DFT results

At the HSE06 level, an aluminum atom occupying a carbon lattice site in 4H-carborundum (space group P63mc, #186) (4H polytype, hexagonal (h) C site, charge +1, 2 unpaired electrons) (remark: its small supercell probably lowers the symmetry; from a small supercell, whose images affect the defect strongly) shows a distance from Al to Si (the nearest Si) of 2.19 Å, a stretching force constant between Al and Si (the nearest Si) of 17.4 eV/Å², a distance from Al to Si (the 2nd to 4th nearest Si) of 2.25 Å and a stretching force constant between Al and Si (the 2nd to 4th nearest Si) of 12.1 eV/Å².
According to GGA-PBEsol, Al on Ge's site in zinc-blende GeSi (space group F-43m) (ordered model, charge -1) has a distance from Al to Si (the 4 nearest Si) of 2.42 Å and a stretching force constant between Al and Si (the 4 nearest Si) of 7.4 eV/Å².